Calculated properties

Formula & Symmetry & System & Method & Remark & Result \\
\hline
trigonal Ta5NbC6 & P-3m1, No. 164 & neutral B interstitial, 48-atom supercell & r2SCAN & - & density of electronic states g(E) within roughly 0.4 eV on either side of the Fermi level 0.293 states/eV per atom \\
monoclinic BiSb2As5Te6 & Pm, No. 6 & - & revTPSS & doubtful: it includes the strain energy of another functional's geometry & enthalpy of mixing ΔH_mix from the Pm end members Bi3As5Te6 and Sb3As5Te6 5.300 meV atom⁻¹ \\
monoclinic HfZrMo4O16 & C2, No. 5 & - & MACE-MPA-0 (machine-learned potential) & - & bulk modulus 96 GPa \\
tetragonal LaRh2Si2N(100) surface & I4/mmm, No. 139 & film thickness 6.0 Å & WC & - & vacuum work function 3.7 eV \\
monoclinic manganese gallate (MnGa2O4) & C2/m, No. 12 & (010) facet, film thickness 4.5 Å & HISS & not the ground state & total magnetic moment per atom 0.7 μB/atom \\
cubic BaSr(110) surface & Fd-3m, No. 227 & film thickness 10.1 Å & PBEsol & doubtful & density of electronic states g(E) within roughly 0.2 eV on either side of the Fermi level 1.227 states/eV per atom \\
ZrCu2Zn & Fm-3m & neutral Zr-on-Zn antisite, 32-atom cell & rMS-RPBEl & - & density of electronic states g(E) within roughly 0.4 eV on either side of the Fermi level 0.493 states/eV per atom \\
Zr3Ti5N8 & R-3m & O substituting for N (site 1 of 4), 12.5% O & LDA & - & density of electronic states g(E) within roughly 0.4 eV on either side of the Fermi level 0.414 states/eV per atom \\
Mn3CoSi & P213 & - & r2SCAN & doubtful & polycrystalline shear modulus in the Voigt-Reuss-Hill approximation 79.09 GPa; Hill Young's modulus E_H 202.7 GPa; elastic stiffness coefficient c11 247.2 GPa; elastic stiffness coefficient c12 107.9 GPa; elastic stiffness coefficient c44 86.08 GPa; Poisson's ratio from the Hill-averaged bulk and shear moduli 0.281 \\
hexagonal BaAu2Sn & P63/mmc, No. 194 & - & r2SCAN & - & density of electronic states g(E) within roughly 0.4 eV on either side of the Fermi level 0.455 states/eV per atom \\
orthorhombic UFeSi(010) surface & Pnma, No. 62 & film thickness 3.8 Å & SOGGA & doubtful: it includes the strain energy of another functional's geometry & E_surf 2.1 J m-2 \\
trigonal MgCd2Se3(10-10) surface & P-3m1, No. 164 & film thickness 6.8 Å & HSEsol & - & ionization potential (IP) 5.1 eV \\
FePtPdNi5 & Amm2 & Ga substituting for Pt, 1 in 4 & r2SCAN & doubtful: the average over energy may be far from the value at the Fermi level itself, and can even change the other way & spin polarization ratio near the Fermi energy -63.77 % \\
tetragonal ScPt2Ag & I4/mmm, No. 139 & Hf incorporated on the Sc sublattice, 1/8 substitution & PBEsol & - & ΔE_sub 0.0 eV \\
trigonal Ni2AgAl3 & P3m1, No. 156 & neutral Ni vacancy (6-fold site), 24-atom supercell & mBEEF & - & density of electronic states g(E) within roughly 0.4 eV on either side of the Fermi level 0.475 states/eV per atom \\
tetragonal BaIn2Te4 & P4/nbm, No. 125 & - & PBEsol & - & θ_D^el 150.2 K \\